Computed values

Task: estimate the r2SCAN meta-GGA result for Sc4ZrO (C2/m, #12).
Answer: modulus of rigidity (G) 37 GPa and modulus of elasticity 97 GPa

Q: What does r2SCAN+rVV10 give for a bilayer of MoCu2S4 (remark: this method failed a lab check: work of separation)?
A: The reversible work of separation per unit interface area is 0.270 J/m^2.